First-principles data

MoVSc2O6 (space group R3, rhombohedral), at 600 kelvin / r2SCAN+U / lattice thermal conductivity: 6.4 W/(m K) / isotopically pure lattice thermal conductivity: 6.4 W/(m K) / lattice thermal conductivity in 100 nm grains: 4.7 W/(m K) / lattice thermal diffusivity: 1.9 mm²/s / isochoric heat capacity: 3.38 MJ/(m³ K) / heat capacity weighted anharmonic linewidth percent of frequency: 2.9